Calculated properties

NbNiSi (niobium nickel silicide) [F$\bar{4}$3m], (111) in-plane biaxial strain of -0.75% / DFT-LDA / a-axis lattice constant: 5.553 Å / theoretical density: 6.969 g/cc / mean nearest-neighbour distance: 2.398 Å / shortest Si–neighbor distance in the first coordination shell: 2.396 Å / longest center-to-vertex distance in the Si coordination polyhedron: 2.430 Å / lattice strain Δd/d$_{0}$ of the (111) planes: 0.718 %
Pb$_{3}$Ti$_{2}$SnO$_{9}$ (lead titanium tin oxide) [Pm], (001) in-plane biaxial strain of +0.75% / LDA+U (remark: doubtful) / average electron effective mass: 0.88 m_0
CaGa$_{2}$HfO$_{6}$ (calcium gallium hafnium oxide) [R$\bar{3}$], at p = 3 GPa / r2SCAN meta-GGA / theoretical band gap E$_{g}$: 4.55 eV
KNi$_{2}$In$_{9}$ intermetallic [P6/mmm], (11$\bar{2}$0) in-plane biaxial strain of +2% / PET-OMat-S (machine-learned potential) / energy relative to the unstrained structure: 3.459 meV per atom / average in-plane normal stress (+ tensile, − compressive): 1.073 GPa
LiPdGa$_{2}$ intermetallic [Fm$\bar{3}$m], (001) in-plane biaxial strain of +1.6% / AM05 / lowest zone-center optical phonon frequency (negative if imaginary): 135.3 cm⁻¹
ordered Mg$_{0.75}$Cd$_{0.25}$CuO$_{2}$ [Amm2] / GGA-PBE / electronic density of states near the Fermi level (within about 0.4 eV): 0.291 states/eV per atom
Sn$_{2}$SiC [Cm] / GGA-PBEsol / electronic density of states near the Fermi level (within about 0.2 eV): 0.315 states/eV per atom
Mo$_{3}$Ag intermetallic [P2/m], +1.5% uniaxial strain parallel to [100] / RPBE / V/N: 16.5 A^3/atom